First-principles data

pair of bare Co(0001) and, as its reference, amorphous SiO2 with 4.1 OH/nm², initial uptake of MoCl5 after the inhibitor bis(dimethylamino)dimethylsilane (100 Pa; a layer with a one-molecule gap in each cell wherever it stays), under 10 Pa of precursor
functional: transition-state theory on optB88-vdW//r²SCAN+rVV10 (no better than guessing on published processes)
remark: r2SCAN+rVV10 missed its lab check on sticking probabilities; first steps on ideal surfaces, not a film's selectivity; one patch of a glass that a learned potential made; the slab has a lower form; this approach missed its lab check on selectivity
log10(R_Co(0001)/R_SiO2) for uptake at 250 °C: 4.1